First-principles data

At the r2SCAN+U+V level, manganese chromium fluoride (Mn2CrF6) (#136) (element: Cr) shows a mean Hubbard parameter U from r2SCAN linear-response calculations of 6.07 eV and an average intersite interaction V with the ligands from r2SCAN linear-response theory of 1.43 eV.
At the PBEsol+DMFT at 600 K, paramagnetic level, hollandite-type MnO2 (double counting: following, kelvin: 600) shows an energy gap from paramagnetic DMFT of 1.9 eV, a maximum single-axis long-lived local moment of the paramagnetic phase from DMFT of 2.9 Bohr magnetons and a largest single-axis instantaneous local moment from dynamical mean-field theory of 3.13 Bohr magnetons. Experiment gives MnO2 (α, I4/m) a band gap of 1.3 eV.
At the DFT-r2SCAN level, silver copper fluoride (AgCuF4) (#14) shows a magnetic moment of 0.00 μ_B/atom.
At the r2SCAN+rVV10 level, In2Po2Te (#160) shows a magnetic moment of 0.00 μ_B/atom.
At the DFT-r2SCAN level, potassium cobalt iodide (K2CoI4) (#114) shows a magnetic moment of 0.43 μ_B/atom.
According to DFT-r2SCAN, MgAl2GeO6 (#146) has a B_0 of 227 GPa.
At the G₀W₀@r2SCAN level, K3P (P63/mmc) shows a minimum direct G0W0 band gap (r2SCAN starting point) of 1.16 eV and a minimum direct gap minus fundamental gap from G0W0 on top of r2SCAN of 0.06 eV.
At the DFT-PBE level, potassium lithium aluminum sulfide (K4LiAlS4) (#23) shows a formation energy of -1.29 eV atom⁻¹.
According to r2SCAN+rVV10, LiGa2BrCl6 (C2) has a calculated bandgap energy of 4.70 eV.
At the r2SCAN+rVV10 level, PbB2O3F2 (#45) shows a strongest IR peak position of 937 cm-1, an integrated intensity of the strongest infrared band of 1582 km/mol per formula unit, a total IR intensity per unit volume of 80.23 km/mol per Å³, a fraction of the total IR intensity in the strongest line of 23 % and a maximum zone-center phonon frequency without the nonanalytic correction of 1142 cm-1.
At the DFT-PBE level, Mg2AlTaO6 (R3) shows a volume per atom of 10.5 A^3/atom.
According to AFQMC on the volume (against r2SCAN), BaSr2AlO4F (I4/mcm) has a volume correction ΔV/V from AFQMC of -0.7 %.
At the DFT-r2SCAN level, the Nb-Ni compound NbNi2 (#227) shows a shear modulus of 116.7 GPa and a Young's modulus E of 298 GPa.
According to r2SCAN+U, copper chromium fluoride (CuCrF6) (#13) has a volume per atom of 11.1 A^3/atom.
At the r2SCAN+rVV10 level, rubidium thallium strontium oxide (Rb4Tl4SrO5) (#139) shows a calculated density of 5.89 g/cm^3, an energy relative to competing phases of 190 meV/atom and an E_coh per atom of 3.26 eV atom⁻¹.
According to r2SCAN+U+rVV10, Fe2PtBr8 (C2/m) has a calculated density of 4.62 g/cm^3 and an energy relative to competing phases of 147 meV/atom.
According to DFT-r2SCAN, yttrium copper arsenide (Y2CuAs2) (#194) has a calculated bandgap energy of 0.00 eV.
At the r2SCAN+rVV10 level, lithium vanadium fluoride (LiV2F7) (#2) (remark: the magnetic order is undecided) shows a highest magnetic moment on any atom of 1.55 Bohr magnetons, a magnetisation μ_0M of 0.44 T and an energy of the lowest non-ferromagnetic order relative to the ferromagnetic state of 0.0 meV per magnetic atom.
At the DFT-HSE06 level, rubidium lithium zirconium fluoride (RbLiZrF6) (#129) shows a calculated minimum direct energy gap of 8.97 eV.
According to r2SCAN+U, lithium chromium technetium oxide (LiCrTcO4) (#4) has an energy relative to competing phases of 44 meV/atom.
At the DFT-r2SCAN level, uranium iridium silicide (UIrSi) (#62) shows a volume per atom of 18.1 A^3/atom.
According to r2SCAN+rVV10, lanthanum platinum germanide (LaPt2Ge) (#194) has a volume per atom of 20.6 A^3/atom.
At the DFT-r2SCAN level, HgF (I4/mmm) shows a formation energy of -1.36 eV atom⁻¹. Experimentally, it has a formation enthalpy of -485 kJ/mol for Hg2F2 (298 K).
At the DFT-r2SCAN level, strontium lutetium niobium oxide (Sr2LuNbO6) (#87) shows a formation energy of -3.39 eV atom⁻¹.
According to DFT-HSE06, thallium bromide (TlBr) (#160) has a calculated bandgap energy of 2.77 eV. Measurements on TlBr (Pm-3m) find a band gap of 2.7 eV.
At the DFT-r2SCAN level, technetium iron silicide (Tc2FeSi) (#225) shows a magnetic moment of 0.00 μ_B/atom.
According to DFT-r2SCAN, Li2BaF4 (P6322) has a calculated density of 3.74 g/cm^3 and an E_coh per atom of 4.77 eV atom⁻¹.
According to DFT-r2SCAN, MnAs2 (I4/mcm) has a magnetic moment of 0.00 μ_B/atom.
At the DFT-r2SCAN level, Ba4O3I2 (#72) shows a formation energy of -2.56 eV atom⁻¹.
According to DFT-HSE06, ordered PdTe0.5Se1.5 (#1) has a calculated minimum direct energy gap of 1.08 eV.
At the r2SCAN+rVV10 level, beryllium fluoride (BeF2) (#92) shows a calculated density of 2.41 g/cm^3, an energy relative to competing phases of 9 meV/atom and an E_coh per atom of 5.40 eV atom⁻¹. In the lab, BeF2 (amorphous, glass) shows a density of 1.99 g/cm³. In the lab, BeF2 (phase not stated) shows a cohesive energy of 359.4 kcal/mol (experimental atomization energy per formula unit).
At the DFT-r2SCAN level, Ni2GaO4 (Fd-3m) shows a formation energy of -1.48 eV atom⁻¹.